First-principles data

| formula | theory | remark | result |
|---|---|---|---|
| Ta migration in bulk Ru | RPBE | the same calculation in r2SCAN missed its lab check | substitutional tantalum energy relative to the most stable tantalum state there 0.00 eV; energy difference between the substitutional Ta–vacancy pair on Ru sites and the most stable state of Ta there 2.57 eV |
| Ta diffusion along the Σ3(112)[11̄0] symmetric tilt GB in bcc Mo | RPBE | the same calculation in r2SCAN missed its lab check | substitutional tantalum energy relative to the most stable tantalum state there 0.00 eV; energy difference between the substitutional Ta–vacancy pair on Mo sites and the most stable state of Ta there 2.42 eV |
| Ta diffusion along the Σ11 (113)[1-10] symmetric tilt grain boundary in fcc Rh | RPBE | the same calculation in r2SCAN missed its lab check | substitutional tantalum energy relative to the most stable tantalum state there 0.00 eV; energy difference between the substitutional Ta–vacancy pair on Rh sites and the most stable state of Ta there 1.34 eV |